Calculated properties

An F atom (in F5W; bonded to W; F-W 1.89 Å) of the adsorbed product of the step WF6 → WF5* + F* on clean (110) surface of InAs (coverage 0.64 per nm²) was studied in r2SCAN ΔSCF on r2SCAN+rVV10 geometries (remark: not checked against measurements; the product may have lower forms), where its F 1s CLS in the initial-state approximation, relative to F bonded to W in isolated WF6 molecules equals -1.69 eV.